Calculated properties

Zr₂TaSnSe₈ (space group Pm, no. 6) by r2SCAN+D3(BJ)-ATM → volume 25.4 Å^3/atom
BaSrNiH₄ (space group Cmcm, no. 63) by LDA (remark: doubtful: it includes the strain energy of another functional's geometry) → E_mix (ref. Sr₂NiH₄ and Ba₂NiH₄, both I4/mmm) 8.012 meV/atom
La₂MoO₆ (space group P2₁/c, no. 14), neutral antisite Mo on the La sublattice, 36-atom cell, from the pure elements by PBEsol → defect formation enthalpy ΔHf 6.76 eV
Ag6Cu (space group I4/mmm), Cd substituting for Ag (site 1 of 3), 1 in 30 by r²SCAN → electronic DOS in a window of about ±0.4 eV centered on the Fermi energy 0.264 states/eV per atom